We ran LDA on normal spinel MgIn₂O₄ and found that its computed smallest direct gap is 1.899 eV. We ran SOGGA on SnGe2S5Te in P1 (on the lattice of Hf2SnS5Te) and found that its computed smallest direct gap is 0.389 eV.